First-principles data

- Al3 B5 N8 (No. 38): r2SCAN+rVV10 volume 10.9 Å³/atom
- S5 Ta1 V1 (No. 107), under 1 GPa: PBE volume 31.3 Å³/atom